DFT results

InGa7As3Sb5 [Pm, no. 6], neutral missing gallium atom (site 4 of 7), supercell size: 32 atoms, reference: pure elements by hybrid DFT (HSE06) (remark: doubtful: it includes the strain energy of another functional's geometry) -> energy of formation 2.33 eV
Al2BP3 [Cm], neutral Al-on-P antisite (site 2 of 6), 72-atom cell, from the pure elements by DFT (PBEsol) -> energy of formation 2.63 eV